Simulation summary

## orthorhombic SrPdGa2 (Cmcm), (010)-oriented surface
r2SCAN meta-GGA results
surface energy: 0.74 J m-2